formula & system & functional & remark & result \\
\hline
InGaZnO4 (amorphous) & reaction Ga-O + H2 → Ga-H + H-O of one molecule with one Ga-O bond, at one 1.84 Å bond selected for low product energy, attacked Ga coordinated by 4 O, leaving O by 2 Ga and 1 Zn, its other bonds at 89° and 96° to the breaking bond & r2SCAN+rVV10 & barely checked against measurements; a learned potential made the glass; probably about 0.2 eV too low, to judge by coupled cluster on molecules; the search is unsure in glasses with a metal; reducing the cations instead may be far more favourable; leaves out any barrier to the bond's final parting & transition-state energy (relative to the free gas and the empty glass) 1.58 eV; activation barrier (from the molecule's lowest state beside the bond) 0.67 eV \\
clean (110) surface of tungsten & reaction Hf(NEtMe)4 → C12H31HfN4* + H* (by C-H scission; Hf(NEtMe)4 = tetrakis(ethylmethylamido)hafnium) at a full inhibitor layer of ethanol (bound by EtOH → C2H5O* + ½ H2; 6.7 per nm²), 1.48 nm² supercell & optB88-vdW//r2SCAN+rVV10 & not checked against measurements; an unconfirmed saddle; the inhibitors move aside, over an unknown barrier & transition-state energy (relative to the separated reactants) 1.72 eV; activation barrier (from the adsorbed state) 2.72 eV; shift of the transition-state energy by the inhibitor (inhibited less uninhibited surface, each at its best site) 4.44 eV \\
amorphous HfO2 with 6.7 OH per 100 Å² of surface & reaction O-H* + HfCl4 → O-HfCl3* + HCl at a full inhibitor layer of ethanethiol (bound by EtSH + OH* → C2H5S* + H2O; 3.3 per nm²), 1.19 nm² supercell & optB88-vdW//r2SCAN+rVV10 & not checked against measurements; from a constrained structure, not a true saddle; one patch of a glass that a learned potential made & transition-state energy (relative to the separated reactants) -0.77 eV; activation barrier (from the adsorbed state) 0.60 eV; shift of the transition-state energy by the inhibitor (inhibited less uninhibited surface, each at its best site) 0.72 eV \\
Si2N2O (amorphous) & reaction Si-O + HF → Si-F + H-O of one molecule with one Si-O bond, 3-bond average, typical sites & r2SCAN on r2SCAN+rVV10 geometries & barely checked against measurements; a learned potential made the glass; probably about 0.2 eV too low, to judge by coupled cluster on molecules; at some sites the attacked bond doesn't fully break; at some sites a higher saddle may lie on the way & transition-state energy (relative to the free gas and the empty glass) 1.73 eV; activation barrier (from the molecule's lowest state beside the bond) 1.72 eV \\
amorphous Al2O3 with 7.2 OH per 100 Å² of surface & reaction O-H* + MoOF4 → O-MoOF3* + HF, 1.11 nm² supercell & HSE06-D3(BJ)//r2SCAN+rVV10 & r2SCAN+rVV10 missed its lab check on barriers; one patch of a glass that a learned potential made; other bonds change too; the slab has a lower form & transition-state energy (relative to the separated reactants) -1.32 eV \\
clean (0001) surface of ruthenium & reaction Ru(dmbd)(CO)3 → C9H9O3Ru* + H* (by C-H scission; Ru(dmbd)(CO)3 = tricarbonyl(2,3-dimethylbutadiene)ruthenium) at a full inhibitor layer of ethanol (bound by EtOH → C2H5O* + ½ H2; 5.7 per nm²), less one molecule per cell,, 1.57 nm² supercell & r2SCAN+rVV10 & not checked against measurements; an unconfirmed saddle; the inhibitors move aside, over an unknown barrier & transition-state energy (relative to the separated reactants) 0.80 eV; activation barrier (from the adsorbed state) 1.24 eV; shift of the transition-state energy by the inhibitor (inhibited less uninhibited surface, each at its best site) 4.65 eV \\
clean (100) surface of TiN & reaction MoO2Cl2 → MoO2Cl2* (between the inhibitors) at a full inhibitor layer of acetylacetone (enol) (bound by Hacac → C5H7O2* + ½ H2; 3.4 per nm²), less one molecule per cell,, 1.78 nm² supercell & r2SCAN+rVV10 & not checked against measurements; the top may be a constrained point on the way into the layer & transition-state energy (relative to the separated reactants) -1.09 eV \\
clean (111) surface of copper & reaction C11H19O2* + H2O → Hthd + OH* at a full inhibitor layer of 2,2,6,6-tetramethyl-3,5-heptanedione (enol) (bound by Hthd → C11H19O2* + ½ H2; 1.3 per nm²), 1.48 nm² supercell & r2SCAN+rVV10 & this method missed its lab check on layers' densities and losses & transition-state energy (relative to the separated reactants) -0.28 eV; reaction energy (from the separated reactants to the adsorbed products) -0.29 eV; reaction energy (from the separated reactants to the separated products) 0.67 eV; desorption energy of the gaseous product 0.96 eV \\
SiBCN glass (H atomic fraction 8%, model stoichiometry Si28B24N54C8H10) & reaction Si-N + NH3 → Si-NH2 + H-N of one molecule with one Si-N bond, at one 1.84 Å bond selected for low transition-state and product energies, attacked Si coordinated by 4 N, leaving N by 3 Si, Si–N–Si angles of 108° and 129° to the breaking bond & PBE0-D3(BJ) on r2SCAN+rVV10 geometries & barely checked against measurements; the glass is a bond-switching model; this glass's gap and easiest reactions may be those of defects; probably about 0.2 eV too low, to judge by coupled cluster on molecules & transition-state energy (relative to the free gas and the empty glass) -0.74 eV; activation barrier (from the molecule's lowest state beside the bond) 0.64 eV \\
amorphous SiO2 with 4.1 OH per nm² & reaction O-H* + Ru(tmm)(CO)3 → O-Ru(CO)3(tmm·H)* (Ru(tmm)(CO)3 = tricarbonyl(trimethylenemethane)ruthenium) at a full inhibitor layer of CF3COOH (bound by CF3COOH + OH* → C2O2F3* + H2O; 3.4 per nm²), less one molecule per cell,, 1.45 nm² cell & rev-vdW-DF2//r2SCAN+rVV10 & not checked against measurements; from a constrained structure, not a true saddle; one patch of a glass that a learned potential made; the slab has a lower form & transition-state energy (relative to the separated reactants) 0.82 eV; activation barrier (from the adsorbed state) 1.35 eV; shift of the transition-state energy by the inhibitor (inhibited less uninhibited surface, each at its best site) 0.58 eV \\
wurtzite-phase ZnO(0001) ALD starting surface with 5.6 bridging hydroxyls (OH) per nm² & reaction O-H* + WF6 → O-WF5* + HF (first ligand exchange), 1.08 nm² surface cell & r2SCAN+rVV10 & this method missed its lab check on barriers; a higher saddle may lie on the way; the polar slab has an unscreened field & transition-state energy (relative to the separated reactants) -1.35 eV; reverse barrier (from the adsorbed products) 1.16 eV \\
amorphous CaMgSi2O6 & reaction Si-O + H2O → Si-OH + H-O of one molecule with one Si-O bond, at one 1.7 Å bond picked for a low transition state, with the attacked Si bonded to 5 O, and the leaving O to 2 Si at an angle of 126° to the bond & rev-vdW-DF2 on r2SCAN+rVV10 geometries & barely checked against measurements; a learned potential made the glass; other bonds change too; probably about 0.2 eV too low, to judge by coupled cluster on molecules; the search is unsure in glasses with a metal & transition-state energy (relative to the free gas and the empty glass) -0.12 eV \\